We ran r2SCAN on Ag9La3Zn2 (Immm, #71) and found that its imaginary part of the dielectric constant due to interband transitions at 3 eV is 5.5 and its imaginary part of the dielectric constant due to interband transitions at 5 eV is 6.2.